Within DFT-r2SCAN, YbLu3AlSiO9 in P2_1/c is found to have a shear modulus of 73 GPa and a Young's modulus of 188 GPa. LiCu2Si3P3S3 in P3_1 was studied in r2SCAN+rVV10, where its shear modulus equals 45 GPa and its Young's modulus equals 114 GPa. Within r2SCAN+rVV10, K5Re(CN)6 in C2/m is found to have a shear modulus of 16 GPa and a Young's modulus of 42 GPa. Within r2SCAN+rVV10, CaMg2Se3 in P-3m1 is found to have a shear modulus of 41 GPa and a Young's modulus of 102 GPa. Within DFT-r2SCAN, Li4Cu8GeSi3 in Pm-3m is found to have a shear modulus of 59 GPa and a Young's modulus of 150 GPa. Within DFT-r2SCAN, MgAl2Zr6N9 in R3m is found to have a shear modulus of 126 GPa and a Young's modulus of 319 GPa. LaCd9Zn2 in I4_1/amd was studied in DFT-r2SCAN, where its shear modulus equals 30 GPa and its Young's modulus equals 78 GPa. Within r2SCAN+rVV10, BiMgGaS4 in P4/nnc is found to have a shear modulus of 20 GPa and a Young's modulus of 51 GPa. Within r2SCAN+rVV10, Ga3Mo4Se10S in P321 is found to have a shear modulus of 18 GPa and a Young's modulus of 47 GPa. In2GeSe in I-42d was studied in r2SCAN+rVV10, where its shear modulus equals 22 GPa and its Young's modulus equals 57 GPa. TiCu3Al in Cmcm was studied in DFT-r2SCAN, where its shear modulus equals 63 GPa and its Young's modulus equals 167 GPa. Within DFT-r2SCAN, YNb2N4 in Cmcm is found to have a shear modulus of 154 GPa and a Young's modulus of 385 GPa. Ag2TiO3 in Cmcm was studied in r2SCAN+U, where its shear modulus equals 16 GPa and its Young's modulus equals 43 GPa. W3O8 in Cmmm was studied in DFT-r2SCAN, where its shear modulus equals 96 GPa and its Young's modulus equals 254 GPa. Within r2SCAN+rVV10, KNaAl2Te4 in P4/mcc is found to have a shear modulus of 15 GPa and a Young's modulus of 38 GPa. BaMgPt2O6 in Cmcm was studied in DFT-r2SCAN, where its shear modulus equals 41 GPa and its Young's modulus equals 108 GPa.